Relaxed structures from a DFT study of a Si vacancy near the interface of HfSiO4 on Si(001)

They can include metastable forms and reference structures, such as a clean host or a free molecule. Learned potentials proposed many of the starting structures, and made any amorphous part.

A periodic cell (H4Hf19O88Si122, charge -2), relaxed in r2SCAN:
233
Lattice="10.8885 0 0 0 10.8885 0 -1.2979 0.0441 32.6726" pbc="T T T"
O 1.281 3.943 0.048
O 3.654 6.835 0.049
O 9.316 1.453 0.121
Si 4.88 5.782 0.412
Si 5.677 10.249 0.406
Si 0.309 5.214 0.453
Si 8.165 2.512 0.629
Si 7.497 8.665 0.597
Si 10.405 0.365 0.698
Si 2.355 2.889 0.736
Si 2.598 7.929 0.703
Si 6.547 1.238 1.746
Si 9.396 4.185 1.732
Si 6.524 6.879 1.764
Si 3.903 9.536 1.826
Si 3.919 4.16 1.889
Si 9.25 9.579 1.875
Si 1.118 1.422 2.038
Si 1.169 6.727 2.046
Si 5.278 2.701 3.133
Si 7.968 5.508 3.081
Si 2.555 0.011 3.224
Si 10.637 8.187 3.211
Si 7.925 0.037 3.273
Si 10.661 2.857 3.288
Si 5.2 8.161 3.257
Si 2.583 5.44 3.373
Si 6.653 4.095 4.491
Si 3.908 1.401 4.568
Si 9.308 1.43 4.596
Si 9.28 6.83 4.562
Si 1.171 9.533 4.561
Si 6.579 9.538 4.612
Si 1.167 4.113 4.682
Si 3.908 6.836 4.685
Si -0.176 0.045 5.91
Si 5.31 5.44 5.934
Si 5.25 0.045 5.961
Si 2.544 2.722 5.969
Si 7.974 2.782 5.956
Si -0.217 5.506 5.964
Si 2.519 8.21 5.984
Si 7.956 8.185 5.96
Si 1.186 1.367 7.325
Si 6.639 1.398 7.321
Si 3.923 4.098 7.294
Si 9.344 4.123 7.339
Si 1.157 6.846 7.333
Si 6.628 6.811 7.34
Si 3.887 9.583 7.331
Si 9.357 9.564 7.276
Si 2.556 5.468 8.647
Si 2.542 0.037 8.72
Si 8.038 0.035 8.669
Si -0.159 2.749 8.681
Si 5.272 2.752 8.669
Si 7.99 5.469 8.717
Si -0.186 8.228 8.677
Si 5.261 8.209 8.675
Si 1.232 4.1 10.038
Si 3.892 6.841 10.021
Si 9.358 6.864 10.044
Si 6.665 9.565 10.024
Si 3.938 1.404 10.054
Si 9.402 1.377 10.068
Si 6.617 4.092 10.058
Si 1.173 9.558 10.074
Si 5.346 0.063 11.388
Si 7.966 2.687 11.39
Si 2.628 2.787 11.432
Si -0.137 5.498 11.354
Si 5.241 5.485 11.378
Si 2.53 8.178 11.409
Si 7.999 8.21 11.425
Si -0.108 0.045 11.492
Si 9.368 4.101 12.616
Si 6.623 6.804 12.747
Si 3.999 9.529 12.667
Si 1.378 1.377 12.834
Si 3.997 4.129 12.827
Si 1.17 6.827 12.81
Si 9.326 9.591 12.818
Si 6.59 1.439 12.862
Si -0.135 2.778 13.931
Si 7.972 5.368 14.017
Si 5.277 8.196 14.117
Si 7.953 0.03 14.233
Si 2.546 5.458 14.153
Si -0.257 8.171 14.161
Si 2.74 10.752 14.179
Si 5.118 2.648 14.254
Si 9.494 1.427 15.352
Si 1.152 4.04 15.398
Si 6.66 4.007 15.442
Si 9.16 6.819 15.419
Si 1.194 9.518 15.411
O 3.766 0.15 15.488
Si 3.92 6.829 15.526
Si 6.568 9.506 15.654
Si 0.503 0.606 16.438
Si -0.439 5.265 16.551
Si 5.714 5.805 16.631
Si 8.402 2.964 16.733
Si 4.753 10.635 16.704
Si 2.185 2.39 16.802
Si 7.348 7.543 16.815
Si 2.712 8.41 16.835
O 9.396 4.194 17.222
O 3.822 9.515 17.599
O 0.291 6.13 17.734
H 0.169 0.183 17.824
O 5.049 0.84 17.904
H 5.366 5.468 18.038
O 8.141 2.116 18.095
O 1.552 2.738 18.334
O 2.058 8.105 18.331
O 7.571 7.553 18.464
Hf 0.475 7.171 19.316
Si 4.564 1.026 19.442
O 2.948 0.665 19.602
O 9.797 8.589 19.771
Hf 3.078 9.428 19.817
O -0.493 0.504 19.91
Hf 8.667 1.812 19.955
O 9.659 5.914 20.048
Hf 1.267 2.098 20.096
O 4.912 2.47 20.075
O 4.166 5.086 20.225
O 7.343 0.454 20.261
O -0.363 3.269 20.299
Hf 8.125 7.347 20.318
O 3.988 7.768 20.325
O 1.148 9.292 20.281
O 5.047 10.574 20.341
O 1.763 6.27 20.437
O 8.094 3.703 20.523
Si -0.359 9.875 20.506
Si 9.501 4.437 20.788
Si 3.337 6.353 20.828
Si 4.114 3.626 20.933
O 2.581 3.191 21.068
O 7.463 9.047 21.221
Si 6.454 10.408 21.358
O 6.917 6.287 21.643
O 1.23 0.973 22.004
O 3.016 9.793 22.065
O -0.726 9.899 22.083
O 9.166 1.666 22.16
O 4.836 3.863 22.405
O 9.757 4.779 22.358
O 3.464 6.448 22.423
O 9.143 7.422 22.387
O 5.577 9.269 22.528
O 6.74 0.573 22.617
Si 2.54 0.306 22.766
O 3.726 1.352 22.94
Si 7.841 1.65 23.147
Hf 7.186 8.069 23.148
Hf 3.959 8.197 23.233
Hf -0.33 0.391 23.337
Hf 6.406 5.111 23.271
Si 9.495 6.097 23.263
O 7.095 3.063 23.433
O 5.6 7.001 23.848
O 1.935 7.997 24.009
Hf 4.619 2.656 24.123
O 8.081 5.93 24.077
O -0.113 6.214 24.224
O 1.752 10.898 24.169
O 8.723 0.959 24.38
O 7.682 9.134 24.681
Si 1.227 6.809 24.881
O 5.639 1.248 25.012
O -0.353 9.999 24.97
O 3.892 9.154 25.125
O 5.546 4.436 25.152
O 2.331 5.653 25.181
O 3.047 3.128 25.267
Hf 1.666 9.412 25.727
Hf 8.746 10.287 25.799
Si 2.507 4.37 26.153
O 0.892 7.656 26.222
Si 5.84 1.071 26.578
Si 4.468 9.225 26.643
O 1.053 4.211 26.897
O 7.367 0.65 26.962
O 9.765 1.15 26.956
O 5.606 8.136 27.036
O 4.991 10.69 27.052
Hf 5.668 4.414 27.161
O 1.134 10.585 27.242
O 5.559 2.483 27.278
O 3.551 4.615 27.41
O 8.924 9.156 27.421
O 3.11 9.068 27.497
O 7.596 4.696 27.693
Si 0.144 0.75 27.82
O 1.084 1.986 28.38
O 5.166 6.115 28.619
Si 5.763 7.628 28.594
Hf 8.358 1.07 28.691
Hf 0.573 4.075 28.742
O 9.539 3.197 28.861
Si 8.619 4.592 28.942
Si 8.433 8.87 28.921
O 3.514 0.835 29.014
O -0.947 5.601 29.015
O 7.343 7.657 28.99
O -0.637 0.291 29.199
Si 2.284 1.675 29.54
O 7.801 10.241 29.498
O 5.217 3.78 29.555
O 1.596 5.694 29.61
O 4.868 8.539 29.56
Hf 3.327 9.77 29.64
Hf 3.66 5.024 29.673
O 7.145 2.069 29.793
O -1.117 8.487 29.825
O 2.379 3.287 29.854
O 1.603 8.75 29.898
O 7.698 4.561 30.288
Si 6.532 3.406 30.427
Hf 0.169 6.997 30.374
O 1.576 0.633 30.574
Hf 0.185 10.073 30.727
O 3.876 10.262 31.527
O 3.986 5.384 31.552
O -0.93 6.07 31.703
H 6.636 8.308 31.902
O 6.149 3.214 31.976
O 0.424 8.4 32.039
O -1.002 10.784 32.054
H 1.759 2.23 32.313

A periodic cell (H4Hf19O88Si122), relaxed in r2SCAN:
233
Lattice="10.8885 0 0 0 10.8885 0 -1.2979 0.0441 32.6726" pbc="T T T"
O 9.307 1.406 0.147
O 1.267 3.909 0.079
O 3.653 6.799 0.099
Si 4.879 5.742 0.42
Si 5.662 10.208 0.395
Si 0.304 5.192 0.455
Si 8.158 2.476 0.629
Si 7.486 8.621 0.606
Si 10.408 0.32 0.695
Si 2.343 2.849 0.749
Si 2.588 7.905 0.701
Si 9.39 4.146 1.743
Si 6.535 1.196 1.753
Si 6.517 6.836 1.782
Si 3.897 9.499 1.842
Si 3.912 4.116 1.903
Si 9.244 9.536 1.881
Si 1.108 1.379 2.055
Si 1.161 6.7 2.056
Si 7.955 5.46 3.099
Si 5.261 2.649 3.157
Si 10.621 8.143 3.232
Si 2.54 10.854 3.244
Si 10.648 2.813 3.302
Si 5.19 8.117 3.27
Si 7.915 10.88 3.28
Si 2.57 5.399 3.382
Si 6.637 4.047 4.513
Si 3.888 1.348 4.602
Si 9.296 1.383 4.611
Si 9.265 6.781 4.586
Si 1.155 9.486 4.588
Si 6.572 9.488 4.626
Si 1.155 4.069 4.697
Si 3.898 6.789 4.7
Si -0.198 10.885 5.94
Si 2.52 2.678 6.006
Si 7.959 2.728 5.974
Si 5.291 5.391 5.961
Si -0.233 5.452 5.986
Si 7.94 8.133 5.989
Si 2.507 8.154 6.007
Si 5.235 10.864 5.985
Si 6.621 1.338 7.334
Si 3.905 4.054 7.333
Si 9.338 9.511 7.313
Si 1.157 1.319 7.368
Si 9.328 4.066 7.363
Si 1.145 6.788 7.354
Si 6.61 6.756 7.373
Si 3.878 9.509 7.374
Si -0.195 2.701 8.735
Si 5.255 2.682 8.688
Si 2.529 5.418 8.695
Si 7.974 5.407 8.745
Si 5.24 8.126 8.738
Si -0.189 8.172 8.7
Si 2.527 10.866 8.745
Si 7.997 10.865 8.702
Si 3.915 1.35 10.082
Si 9.348 1.321 10.113
Si 1.209 4.048 10.093
Si 6.596 4.014 10.079
Si 3.854 6.767 10.109
Si 9.357 6.801 10.055
Si 1.177 9.491 10.103
Si 6.629 9.511 10.075
Si 5.208 5.349 11.431
Si -0.152 5.458 11.407
Si 8 8.145 11.429
Si 5.264 10.872 11.45
Si 7.926 2.643 11.467
Si 2.596 2.7 11.482
Si 2.529 8.158 11.51
Si -0.128 10.873 11.486
Si 9.36 4.051 12.669
Si 6.605 6.719 12.686
Si 9.381 9.493 12.805
Si 1.349 1.278 12.863
Si 6.547 1.307 12.918
Si 3.922 4.017 12.941
Si 1.167 6.782 12.87
Si 3.936 9.542 12.854
Si -0.122 2.708 13.959
Si 7.948 5.353 14.015
Si 5.294 8.086 14.099
Si 2.564 5.452 14.247
Si -0.183 8.178 14.243
Si 7.993 10.829 14.198
Si 5.232 2.64 14.432
Si 2.733 10.879 14.417
Si 9.409 1.415 15.317
Si 1.062 4.094 15.422
Si 9.076 6.873 15.37
Si 6.862 9.171 15.448
Si 6.707 4.067 15.556
Si 3.95 6.846 15.591
Si 1.267 9.482 15.622
Si 3.919 1.497 16.165
Si -0.527 5.337 16.616
Si -0.072 0.185 16.678
Si 8.396 2.95 16.771
Si 5.658 5.769 16.751
Si 1.949 2.572 17
Si 7.301 7.456 16.955
Si 2.866 8.405 17.04
O 9.396 4.181 17.246
O 0.871 1.353 17.41
O 4.741 1.214 17.627
O 0.212 6.247 17.701
H 9.972 10.369 17.672
O 3.814 9.494 17.811
O 8.158 2.046 18.063
H 5.302 5.392 18.143
O 2.269 7.741 18.417
O 2.209 3.17 18.467
O 7.618 7.555 18.521
Si 4.516 1.113 19.264
Hf 0.549 7.194 19.375
O 2.936 0.701 19.553
O -0.382 0.534 19.821
O 9.87 8.6 19.765
Hf 3.231 9.423 19.806
Hf 8.764 1.789 19.948
Hf 1.399 2.146 20.043
O 4.917 2.511 19.987
O 9.727 5.928 20.016
O 1.231 9.306 20.061
O 5.115 10.664 20.138
O 7.445 0.437 20.194
O -0.238 3.311 20.186
O 4.127 5.12 20.269
O 8.205 3.694 20.427
Hf 8.215 7.36 20.404
Si -0.25 9.905 20.428
O 1.688 6.242 20.616
Si 9.592 4.445 20.737
O 3.914 7.777 20.7
Si 4.159 3.63 20.928
Si 3.261 6.287 21.011
O 2.631 3.183 21.141
O 7.521 9.088 21.201
Si 6.494 10.461 21.293
O 6.978 6.296 21.619
O 1.274 1.059 21.926
O -0.573 9.92 22.007
O 3.036 9.881 22.014
O 9.229 1.68 22.084
O 9.796 4.793 22.312
O 4.928 3.844 22.375
O 9.19 7.448 22.372
O 5.603 9.358 22.436
O 6.77 0.68 22.517
O 3.441 6.292 22.599
Si 2.567 0.379 22.718
O 3.759 1.402 22.93
Si 7.899 1.712 23.086
Hf 7.191 8.147 23.134
Hf 3.953 8.189 23.112
Si 9.537 6.106 23.24
Hf -0.281 0.422 23.291
Hf 6.468 5.123 23.274
O 7.266 3.172 23.364
O 5.624 7.075 23.773
O 1.951 8.028 23.93
O 1.752 0.08 24.106
Hf 4.578 2.727 24.125
O 8.126 5.969 24.062
O -0.063 6.213 24.184
O 8.77 0.995 24.308
O 7.674 9.22 24.652
Si 1.263 6.846 24.835
O -0.332 10.032 24.91
O 5.713 1.376 24.952
O 3.902 9.163 25.043
O 5.57 4.474 25.124
O 2.354 5.704 25.211
O 3.019 3.166 25.274
Hf 1.698 9.455 25.666
Hf 8.782 10.342 25.769
Si 2.497 4.412 26.168
O 0.909 7.718 26.155
Si 5.869 1.123 26.518
Si 4.489 9.251 26.56
O 7.388 0.699 26.925
O 9.786 1.173 26.931
O 1.045 4.249 26.909
O 5.01 10.728 26.922
O 5.612 8.156 26.989
Hf 5.678 4.44 27.149
O 1.148 10.605 27.192
O 5.552 2.511 27.256
O 3.555 4.626 27.42
O 3.14 9.114 27.44
O 8.943 9.196 27.383
O 7.599 4.697 27.702
Si 0.165 0.762 27.792
O 1.106 1.993 28.363
Si 5.771 7.647 28.546
O 5.176 6.132 28.598
Hf 8.371 1.085 28.667
Hf 0.58 4.073 28.749
O 9.545 3.196 28.863
O 7.353 7.677 28.936
Si 8.446 8.888 28.878
O 3.536 0.83 28.998
Si 8.621 4.588 28.95
O -0.946 5.601 29.029
O -0.618 0.296 29.172
Si 2.305 1.675 29.521
O 4.88 8.557 29.522
O 7.816 10.254 29.469
O 5.228 3.792 29.561
O 1.599 5.694 29.624
Hf 3.329 9.764 29.596
Hf 3.671 5.028 29.664
O 7.152 2.067 29.783
O -1.114 8.489 29.799
O 2.397 3.286 29.851
O 1.599 8.749 29.867
O 7.708 4.553 30.302
Si 6.54 3.398 30.426
Hf 0.156 6.988 30.358
O 1.589 0.629 30.552
Hf 0.195 10.072 30.695
O 3.862 10.226 31.524
O 3.986 5.367 31.564
O -0.923 6.056 31.718
H 6.631 8.251 31.918
O 6.157 3.184 31.978
O 0.447 8.385 32.028
O -0.985 10.756 32.059
H 1.739 2.184 32.325

A periodic cell (H4Hf19O88Si122, charge +2), relaxed in HSE06:
233
Lattice="10.8885 0 0 0 10.8885 0 -1.2979 0.0441 32.6726" pbc="T T T"
O 1.24 3.936 0.1
O 3.641 6.829 0.109
O 9.286 1.441 0.165
Si 4.861 5.773 0.439
Si 0.283 5.219 0.471
Si 5.655 10.25 0.457
Si 8.137 2.509 0.633
Si 7.467 8.664 0.633
Si 10.381 0.357 0.717
Si 2.579 7.928 0.726
Si 2.32 2.883 0.758
Si 9.367 4.183 1.739
Si 6.523 1.239 1.769
Si 6.497 6.874 1.79
Si 3.889 4.151 1.907
Si 3.878 9.529 1.861
Si 9.222 9.576 1.897
Si 1.087 1.417 2.063
Si 1.142 6.727 2.066
Si 5.244 2.692 3.149
Si 7.939 5.5 3.087
Si 10.605 8.18 3.223
Si 2.522 10.89 3.24
Si 7.898 0.035 3.284
Si 10.625 2.856 3.292
Si 5.172 8.153 3.273
Si 2.555 5.433 3.381
Si 6.621 4.089 4.491
Si 3.871 1.39 4.579
Si 9.279 1.427 4.597
Si 9.246 6.821 4.565
Si 1.136 9.524 4.566
Si 6.55 9.533 4.613
Si 1.133 4.108 4.68
Si 3.876 6.829 4.689
Si -0.215 0.037 5.903
Si 7.941 2.775 5.946
Si 5.277 5.433 5.925
Si 5.217 0.029 5.959
Si 2.502 2.717 5.968
Si 10.639 5.499 5.955
Si 2.482 8.197 5.978
Si 7.922 8.179 5.953
Si 1.142 1.355 7.316
Si 6.606 1.39 7.301
Si 3.883 4.1 7.277
Si 9.311 4.114 7.32
Si 1.118 6.839 7.32
Si 6.591 6.803 7.322
Si 3.85 9.564 7.324
Si 9.321 9.555 7.264
Si 7.99 0.02 8.646
Si 5.234 2.747 8.63
Si 2.514 5.465 8.629
Si 2.493 0.014 8.698
Si -0.201 2.742 8.664
Si 7.966 5.469 8.683
Si -0.224 8.218 8.655
Si 5.223 8.189 8.659
Si 3.894 1.399 9.995
Si 9.363 1.353 10.039
Si 1.185 4.1 10.009
Si 6.577 4.094 10.002
Si 3.833 6.842 10.011
Si 9.32 6.858 10.015
Si 6.621 9.548 9.998
Si 1.133 9.536 10.055
Si 5.249 0.029 11.328
Si 7.947 2.724 11.328
Si -0.177 5.496 11.322
Si 5.246 5.507 11.33
Si 2.574 2.751 11.37
Si 2.486 8.181 11.418
Si 7.959 8.197 11.389
Si -0.159 10.902 11.458
Si 9.316 4.12 12.59
Si 6.624 1.314 12.75
Si 3.9 4.16 12.739
Si 6.574 6.828 12.733
Si 3.94 9.545 12.698
Si 1.325 1.36 12.777
Si 1.131 6.8 12.788
Si 9.295 9.551 12.779
Si -0.193 2.751 13.852
Si 5.568 3.029 13.911
Si 7.933 5.398 13.985
Si -0.298 8.134 14.122
Si 5.235 8.208 14.11
Si 2.571 5.495 14.151
Si 2.709 10.849 14.186
Si 7.899 10.838 14.196
Si 9.347 1.461 15.24
Si 1.067 4.1 15.278
Si 1.189 9.498 15.335
O 3.71 0.572 15.449
Si 9.099 6.834 15.44
Si 3.878 6.883 15.536
Si 6.684 4.108 15.621
Si 6.48 9.548 15.647
Si 0.101 0.333 16.42
Si -0.465 5.311 16.582
Si 4.674 10.779 16.631
Si 1.346 2.301 16.738
Si 5.646 5.913 16.695
Si 8.425 2.933 16.79
Si 2.669 8.474 16.835
Si 7.311 7.609 16.876
O 9.467 4.136 17.212
O 3.766 9.624 17.408
O 0.343 6.156 17.682
H -0.32 10.84 17.781
O 4.98 0.935 17.861
O 8.219 2.031 18.084
H 5.3 5.494 18.076
O 1.671 2.559 18.249
O 2.014 8.207 18.294
O 7.61 7.574 18.473
Hf 0.534 7.165 19.338
Si 4.617 1.022 19.459
O 3.002 0.652 19.612
O 9.861 8.574 19.769
O -0.374 0.457 19.896
Hf 8.75 1.736 20.002
O 9.748 5.889 20.003
Hf 3.137 9.436 19.99
O 4.986 2.455 20.085
O 4.085 7.743 20.07
Hf 1.356 2.043 20.202
O 4.289 5.06 20.209
O 7.406 0.406 20.251
O -0.217 3.26 20.251
O 1.899 6.251 20.326
O 5.111 10.565 20.319
O 8.228 3.658 20.431
Hf 8.176 7.311 20.37
O 1.2 9.202 20.371
Si -0.297 9.83 20.549
Si 9.607 4.412 20.749
Si 3.473 6.375 20.726
O 2.67 3.194 21.015
Si 4.219 3.625 20.958
O 7.525 9.019 21.235
Si 6.522 10.38 21.385
O 6.992 6.251 21.64
O 1.306 0.952 21.991
O 9.232 1.64 22.117
O 3.099 9.792 22.08
O -0.688 9.899 22.1
O 9.834 4.759 22.314
O 3.583 6.576 22.3
O 9.222 7.389 22.329
O 4.884 3.855 22.441
O 5.638 9.257 22.527
O 6.812 0.58 22.604
Si 2.604 0.3 22.806
O 3.757 1.369 22.946
Si 7.923 1.648 23.136
Si 9.584 6.078 23.229
Hf 7.276 8.043 23.178
Hf 6.506 5.051 23.331
Hf 4.077 8.182 23.349
Hf -0.277 0.358 23.397
O 7.262 3.101 23.378
O 5.684 6.99 23.881
O 2.046 7.981 24.04
O 8.174 5.956 24.054
Hf 4.566 2.695 24.201
O -0.017 6.215 24.158
O 1.782 10.882 24.169
O 8.806 0.963 24.359
O 7.756 9.157 24.654
Si 1.293 6.802 24.882
O 5.659 1.31 25.011
O -0.319 9.996 24.989
O 5.583 4.411 25.138
O 2.377 5.635 25.187
O 3.939 9.195 25.176
O 3.004 3.115 25.322
Hf 1.711 9.397 25.787
Hf 8.778 10.292 25.847
Si 2.498 4.378 26.203
O 0.919 7.643 26.21
Si 5.868 1.106 26.58
Si 4.493 9.275 26.703
O 7.389 0.664 26.947
O 1.048 4.248 26.93
O 9.776 1.138 26.967
O 5.622 8.184 27.088
O 4.998 10.749 27.062
Hf 5.683 4.443 27.216
O 1.127 10.59 27.25
O 5.593 2.515 27.277
O 3.563 4.621 27.43
O 8.917 9.138 27.433
O 3.116 9.105 27.518
O 7.598 4.726 27.731
Si 0.154 0.759 27.843
O 1.092 1.995 28.392
O 5.146 6.146 28.638
Si 5.756 7.653 28.641
Hf 8.362 1.092 28.706
Hf 0.568 4.082 28.774
O 9.534 3.205 28.871
Si 8.429 8.878 28.943
Si 8.621 4.599 28.977
O 7.332 7.677 29.038
O 3.516 0.839 29.055
O -0.944 5.601 29.059
O -0.635 0.311 29.216
O 5.237 3.818 29.547
O 7.81 10.26 29.494
Si 2.283 1.682 29.561
O 1.592 5.699 29.643
O 4.851 8.561 29.596
Hf 3.649 5.035 29.706
Hf 3.316 9.792 29.705
O 7.138 2.079 29.799
O -1.119 8.5 29.844
O 2.378 3.293 29.872
O 1.588 8.768 29.93
O 7.706 4.556 30.321
Si 6.532 3.412 30.437
Hf 0.157 7.003 30.396
O 1.572 0.636 30.587
Hf 0.17 10.082 30.747
O 3.97 5.376 31.59
O 3.854 10.273 31.589
O -0.936 6.081 31.739
H 6.604 8.309 31.942
O 6.132 3.204 31.981
O 0.422 8.406 32.066
O -1.013 10.78 32.091
H 1.714 2.221 32.332

A periodic cell (H4Hf19O88Si122, charge +1, net moment 1 μB), relaxed in HSE06:
233
Lattice="10.8885 0 0 0 10.8885 0 -1.2979 0.0441 32.6726" pbc="T T T"
O 1.245 3.941 0.097
O 3.642 6.833 0.101
O 9.293 1.445 0.162
Si 4.862 5.777 0.44
Si 0.285 5.22 0.476
Si 5.658 10.252 0.457
Si 8.143 2.51 0.637
Si 7.47 8.667 0.638
Si 10.385 0.36 0.72
Si 2.582 7.929 0.728
Si 2.324 2.888 0.762
Si 9.37 4.185 1.745
Si 6.527 1.241 1.77
Si 6.499 6.877 1.794
Si 3.892 4.156 1.91
Si 3.881 9.532 1.862
Si 9.226 9.58 1.901
Si 1.091 1.42 2.065
Si 1.146 6.73 2.068
Si 7.942 5.503 3.094
Si 2.527 0.007 3.244
Si 5.249 2.696 3.151
Si 10.609 8.184 3.227
Si 7.901 0.038 3.289
Si 10.629 2.858 3.299
Si 5.175 8.156 3.279
Si 2.558 5.438 3.387
Si 6.624 4.092 4.498
Si 3.878 1.397 4.582
Si 9.281 1.431 4.604
Si 9.251 6.826 4.571
Si 1.14 9.528 4.572
Si 6.553 9.537 4.621
Si 1.138 4.112 4.687
Si 3.879 6.833 4.696
Si -0.21 0.041 5.911
Si 5.28 5.436 5.934
Si 5.221 0.037 5.966
Si 2.51 2.722 5.975
Si 7.943 2.779 5.955
Si 10.643 5.503 5.963
Si 2.486 8.203 5.987
Si 7.926 8.182 5.962
Si 1.15 1.361 7.322
Si 6.608 1.395 7.315
Si 3.89 4.103 7.291
Si 9.312 4.119 7.328
Si 1.124 6.843 7.329
Si 6.596 6.807 7.332
Si 3.854 9.574 7.33
Si 9.324 9.561 7.274
Si 2.522 5.473 8.642
Si 2.5 0.024 8.708
Si 7.998 0.028 8.659
Si -0.196 2.746 8.667
Si 5.238 2.752 8.651
Si 7.963 5.468 8.697
Si -0.221 8.222 8.665
Si 5.227 8.198 8.663
Si 3.896 1.402 10.017
Si 1.189 4.102 10.014
Si 6.583 4.097 10.028
Si 3.85 6.849 10.022
Si 9.322 6.861 10.023
Si 6.624 9.554 10.006
Si 9.367 1.371 10.05
Si 1.137 9.543 10.063
Si 5.27 0.041 11.348
Si -0.175 5.494 11.327
Si 7.941 2.707 11.355
Si 2.579 2.771 11.388
Si 5.233 5.501 11.354
Si 2.494 8.187 11.421
Si 7.958 8.198 11.398
Si -0.155 0.023 11.464
Si 9.311 4.128 12.598
Si 6.585 6.819 12.742
Si 3.948 9.552 12.7
Si 1.331 1.367 12.785
Si 6.593 1.365 12.775
Si 3.93 4.146 12.756
Si 1.133 6.807 12.787
Si 9.292 9.562 12.785
Si -0.198 2.75 13.855
Si 7.948 5.405 14.016
Si 5.345 2.848 14.078
Si 2.575 5.492 14.132
Si -0.292 8.144 14.122
Si 5.237 8.206 14.108
Si 2.705 10.839 14.193
Si 7.878 10.853 14.182
Si 9.333 1.463 15.243
Si 1.072 4.104 15.271
Si 1.191 9.488 15.337
Si 9.12 6.847 15.433
O 3.652 0.492 15.518
Si 6.68 4.1 15.539
Si 3.892 6.867 15.534
Si 6.482 9.543 15.647
Si 0.104 0.336 16.404
Si -0.467 5.305 16.574
Si 1.357 2.3 16.715
Si 5.671 5.882 16.675
Si 4.672 10.747 16.658
Si 8.387 2.957 16.769
Si 2.682 8.453 16.834
Si 7.317 7.598 16.862
O 9.449 4.145 17.205
O 3.775 9.592 17.483
O 0.344 6.124 17.7
H -0.297 10.851 17.774
O 4.981 0.92 17.875
O 8.204 2.055 18.081
H 5.312 5.503 18.065
O 1.664 2.546 18.239
O 2.022 8.173 18.297
O 7.603 7.572 18.471
Hf 0.527 7.15 19.332
Si 4.615 1.018 19.465
O 3 0.654 19.623
O 9.859 8.567 19.766
O -0.384 0.459 19.889
Hf 3.132 9.421 19.918
Hf 8.741 1.744 19.976
O 9.735 5.887 20.009
O 4.983 2.451 20.094
O 4.077 7.736 20.107
O 7.405 0.407 20.247
Hf 1.348 2.04 20.18
O -0.229 3.259 20.245
O 4.274 5.057 20.216
O 1.883 6.247 20.35
O 1.202 9.216 20.344
O 5.111 10.559 20.318
O 8.217 3.657 20.448
Hf 8.17 7.313 20.353
Si -0.297 9.83 20.532
Si 3.456 6.365 20.744
Si 9.599 4.409 20.751
O 2.658 3.189 21.013
Si 4.206 3.619 20.956
O 7.521 9.018 21.23
Si 6.519 10.38 21.375
O 6.985 6.252 21.641
O 1.3 0.951 21.98
O 9.233 1.638 22.114
O 3.096 9.783 22.06
O -0.683 9.893 22.088
O 9.836 4.756 22.317
O 3.572 6.552 22.321
O 9.213 7.388 22.336
O 4.874 3.851 22.44
O 5.639 9.259 22.527
O 6.809 0.58 22.598
Si 2.601 0.287 22.781
O 3.75 1.361 22.943
Si 7.92 1.649 23.126
Si 9.576 6.074 23.229
Hf 7.267 8.042 23.169
Hf 6.496 5.055 23.318
Hf 4.062 8.189 23.323
Hf -0.28 0.359 23.375
O 7.251 3.097 23.375
O 5.676 6.991 23.871
O 2.033 7.981 24.032
O 8.166 5.941 24.054
O 1.779 10.873 24.15
Hf 4.563 2.686 24.188
O -0.027 6.211 24.165
O 8.8 0.961 24.353
O 7.756 9.147 24.654
Si 1.284 6.803 24.879
O 5.657 1.307 25.009
O -0.32 10.001 24.981
O 5.579 4.408 25.139
O 2.37 5.638 25.189
O 3.933 9.188 25.165
O 3.004 3.116 25.316
Hf 1.705 9.401 25.769
Hf 8.777 10.293 25.832
Si 2.498 4.377 26.198
O 0.914 7.648 26.206
Si 5.866 1.102 26.577
Si 4.487 9.269 26.692
O 7.387 0.661 26.945
O 1.05 4.244 26.931
O 9.775 1.143 26.965
O 5.617 8.179 27.079
O 4.996 10.743 27.054
Hf 5.681 4.437 27.205
O 1.134 10.601 27.233
O 5.59 2.509 27.277
O 3.564 4.619 27.427
O 8.922 9.145 27.428
O 3.113 9.103 27.512
O 7.598 4.72 27.725
Si 0.155 0.759 27.836
O 1.09 1.995 28.395
O 5.15 6.142 28.634
Si 5.757 7.65 28.632
Hf 8.365 1.088 28.7
Hf 0.569 4.082 28.774
O 9.535 3.203 28.87
Si 8.433 8.878 28.936
Si 8.621 4.596 28.972
O 7.334 7.678 29.025
O 3.514 0.839 29.055
O -0.944 5.598 29.056
O -0.631 0.303 29.209
O 7.812 10.258 29.492
Si 2.281 1.681 29.563
O 5.234 3.813 29.551
O 1.592 5.698 29.642
O 4.854 8.558 29.589
Hf 3.653 5.033 29.706
Hf 3.32 9.79 29.703
O 7.141 2.078 29.793
O -1.119 8.496 29.841
O 2.378 3.293 29.871
O 1.591 8.77 29.928
O 7.705 4.556 30.315
Si 6.533 3.409 30.436
Hf 0.158 7.003 30.401
O 1.57 0.639 30.591
Hf 0.17 10.083 30.748
O 3.971 5.38 31.588
O 3.859 10.271 31.584
O -0.935 6.08 31.738
H 6.607 8.315 31.944
O 6.138 3.202 31.98
O 0.423 8.406 32.063
O -1.013 10.782 32.088
H 1.718 2.229 32.334
